Within vdW-DF3-opt2, ZrNi4P2 (P42/mnm) is found to have a DOS near EF (about ±0.4 eV) of 0.700 states/eV per atom. Within HSE06, Na1 Rh1 Se2 (No. 160) is found to have a computed largest Eg near the Fermi energy of 1.467 eV and a computed ε(lowest unoccupied) − ε(highest occupied) of 1.467 eV. An As(O) center in Li2 O1 (No. 225) (substituted fraction x = 1/16) was studied in r²SCAN, where its a-axis lattice constant equals 4.684 angstrom, its average nearest-neighbor distance at the 8-coordinate dopant site equals 2.315 angstrom and its ΔV_atom/V_atom equals 7.443 %. Within HISS, an atomically thin sheet of Ac1 Br1 F1 I1 (remark: doubtful) is found to have an EA of 2.66 eV. A La(Nb) center (next to 5 Au and 9 Nb) in Au2 Nb3 (No. 139) (substituted fraction x = 1/15) was studied in PBEsol, where its substitutional energy equals 1.25 eV. The (11-20) surface of Sr2PdGa3 (P-6m2) (8.7 Å film) was studied in r2SCAN-L (remark: doubtful: it includes the strain energy of another functional's geometry), where its E_surf equals 0.88 J m-2. Within r²SCAN, Ni2 Si6 Zr1 (No. 71) is found to have a DOS near EF (about ±0.4 eV) of 0.380 states/eV per atom. Within MACE-MPA-0+D3(BJ) (machine-learned potential), a Sn(Ga) center (site 1 of 2) in Al3 As8 Ga2 In3 (No. 8) (substituted fraction x = 1/6) is found to have a substitutional energy of 0.72 eV. Experimentally, undoped In2Ge2O7 (C2/m) has a band gap of 4.43 eV. A Fe(In) center in thortveitite-type In2Ge2O7 (substituted fraction x = 1/8) was studied in r²SCAN, where its computed largest Eg near the Fermi energy equals 2.295 eV and its computed ε(lowest unoccupied) − ε(highest occupied) equals 2.295 eV. Au substituting for Sn in L12 Pd3Sn (Pm-3m) (25% Au) was studied in HSE06, where its computed ε(lowest unoccupied) − ε(highest occupied) equals 0.000 eV. Within r2SCAN+rVV10, Mn substituting for Fe in Fe2TiO5 (C2/c) (1 in 8) (remark: doubtful: it includes the strain energy of another functional's geometry) is found to have a substitutional energy of -0.98 eV. N substituting for O (site 2 of 2) in a sheet of MoO2Cl2 (25% N) was studied in PBEsol, where its WF equals 7.51 eV.